Computed values

compound	symmetry	case	theory	remark	result
RbKBa2P2	P-4m2	2 + 2 superlattice	PET-OMat-S (machine-learned potential)	-	V/N 38.9 Å³ per atom
Mo4AlRuN2	P-6m2	2 + 2 superlattice	r2SCAN meta-GGA	-	theoretical band-gap energy 0.00 eV
Co8NiPd	Pmmn	2 + 2 superlattice	DFT (PBEsol)	-	V/N 10.9 Å³ per atom
CsAuSeS	Pmc21, No. 26	2 + 2 superlattice	HSE06 hybrid DFT	-	crystallographic density Dx 5.772 g/cc; mean NN distance 2.717 Å; cell parameter a 3.664 Å; b-axis length 8.340 Å; length of lattice vector c 8.302 Å; average bond length from S to its 2 closest atoms 2.381 Å
WFeCo4	F-43m, No. 216	-	PET-OMat-S (machine-learned potential)	-	Poisson's ratio (Hill) 0.297; polycrystalline P-wave velocity 5.239 km s⁻¹; S-wave velocity of the polycrystalline material 2.814 km s⁻¹; θD from elastic constants 412.9 K
YZrCo2Al	Imm2, No. 44	-	TM	doubtful: it includes the strain energy of another functional's geometry	heat of formation -0.33 eV/atom
Fe3Ir	P63/mmc	-	RPA@r2SCAN	doubtful: a missing or small moment may come from starting with too little spin, or none	heat of formation 0.03 eV/atom
B19 TiAu martensite	-	-	DFT (PBEsol)	-	magnetic moment 0.24 Bohr magnetons per atom
Y6Ru4ZnCd	P4/mmm	1 + 1 superlattice	DFT (PBEsol)	-	V/N 20.4 Å³ per atom
TbYCuInC	Pmm2, No. 25	2 + 2 superlattice	HSE12s	-	N(E) within ~0.4 eV of EF 0.523 states/eV per atom; spin polarisation near the Fermi level 1.80 %; largest atomic spin magnetic moment 6.051 μB
Sc3PS2	Immm, No. 71	-	DFT-LDA	-	N(E) within ~0.4 eV of EF 0.439 states/eV per atom
NiGe2	Fm-3m, No. 225	-	rSCAN	-	V/N 15.3 Å³ per atom
CoNiGa2	P4/mmm, No. 123	3 + 3 superlattice	DFT (PBEsol)	-	crystallographic density Dx 9.149 g/cc; mean NN distance 2.471 Å; cell parameter a 2.857 Å; length of lattice vector c 17.15 Å; average bond length from Co to its 8 closest atoms 2.465 Å; average bond length from Ni to its 8 closest atoms 2.484 Å
MnFe6Pt	Pmm2, No. 25	-	PBEsol+DMFT	-	maximum PM-phase persistent d-shell moment 2.868 μB; maximum equal-time d-shell moment 3.220 μB
Y2CrFeIn	Pmma, No. 51	2 + 2 superlattice	r2SCAN meta-GGA	-	N(E) within ~0.4 eV of EF 0.903 states/eV per atom
NbZn2Tl	P4/mmm, No. 123	-	r2SCAN meta-GGA	-	cell parameter a 4.122 Å; length of lattice vector c 4.037 Å; crystallographic density Dx 10.36 g/cc; mean NN distance 2.885 Å; average bond length from Nb to its 12 closest atoms 2.895 Å